* zircon-type HfSiO₄, point defect Co_Hf, charge -1, spin 2, about C2v symmetry: r2SCAN on HSE06 geometries integrated spin density summed over all Co sites 3.14 electrons, integrated spin density summed over all Hf sites 0.00 electrons, integrated spin density summed over all O sites 0.83 electrons, integrated spin density summed over all Si sites 0.02 electrons